Computed values

[r2SCAN+rVV10] ZrCu₂Ba₂S₅ (C2/m, No. 12) (remark: without LO-TO splitting): highest optical phonon frequency at Γ = 342 1/cm
[r2SCAN+rVV10] Zn₂PI (I4̄2d, No. 122) (remark: without LO-TO splitting): highest optical phonon frequency at Γ = 412 1/cm
[r²SCAN] tetragonal ZnP₂ (remark: without LO-TO splitting): highest optical phonon frequency at Γ = 481 1/cm
[r2SCAN+rVV10] BaLiP (P6₃/mmc, No. 194) (remark: without LO-TO splitting): highest optical phonon frequency at Γ = 357 1/cm